BiSbS2F2 [Pmn2_1] by SCAN+rVV10 (remark: doubtful: the cell and its end members may not have kept one structure) → energy of mixing from BiSF and SbSF in the Pnma structure 5.134 meV/atom